r2SCAN meta-GGA gives Ni<sub>2</sub>Sb<sub>3</sub> [R-3c, no. 167] a G of 40.3 GPa, a Young's modulus E of 107 GPa, a Poisson coefficient of 0.32, a volumetric mass density of 8.13 g/cm3, a bulk modulus under hydrostatic loading of 99.3 GPa and an A<sub>U</sub> of 0.17.
r²SCAN+rVV10 shifted to the HSE06 gap gives C<sub>2</sub>H<sub>2</sub>BF<sub>3</sub>IN [P2<sub>1</sub>/c, no. 14] a RI (long-wavelength limit) of 1.67, an ε<sub>inf</sub> of 2.80, an index of refraction at 589 nm of 1.70, a Δn(λ → ∞) of 0.212, a birefringence Δn at 589 nm of 0.233 and an Abbe's number of 33.
r²SCAN+rVV10 gives RbS3 [P-1] an energy above the hull (EAH) of 38 meV per atom, an E<sub>coh</sub> of 3.12 eV/atom and a volumetric mass density of 2.51 g/cm3.
r2SCAN meta-GGA gives NaLi₃Ce₂Se₆ [C2/m, monoclinic] an energy above the hull (EAH) of 60 meV per atom, an E<sub>coh</sub> of 4.03 eV/atom and a volumetric mass density of 4.63 g/cm3.
r2SCAN meta-GGA gives Ti2MnRh2CuAl2 [P-4m2] (remark: metallic, and in good metals electrons carry most of the heat) a bulk/shear modulus ratio of 1.91, a longitudinal wave velocity of 6.70 km/s, a transverse sound velocity of 3.72 km/s, an average sound velocity of 4.14 km/s, a Debye characteristic temperature of 519 K and a κ<sub>min</sub> of 1.4 W/m·K.
r2SCAN meta-GGA predicts that CaAgSn [P-6m2, no. 187] has a bare Drude plasma energy of 4.73 eV, a lowest of the three principal unscreened plasma energies of 3.14 eV, an energy of the lowest plasmon mode of 1.96 eV, an onset of interband transitions of 1.15 eV, an optical transparency window width ΔE above the plasmon of 0.00 eV and a solar absorptance at zero transmittance of 45 %.
r²SCAN+U shifted to the HSE06 gap predicts that Cu3ZnMn4O12 [Im-3] has a RI (long-wavelength limit) of 2.82, an ε<sub>inf</sub> of 7.96, an index of refraction at 589 nm of 3.28, a threshold energy for direct absorption of 1 per micrometer of 2.06 eV, a calculated onset energy in excess of the band gap E<sub>g</sub> of 0.72 eV and a threshold energy for direct absorption of 10 per micrometer of 2.71 eV.
r2SCAN meta-GGA gives Co<sub>3</sub>PtN [Pm-3m, no. 221] an interband part of Im ε(ω) at a photon energy of 3 eV of 11 and an interband part of Im ε(ω) at a photon energy of 5 eV of 10.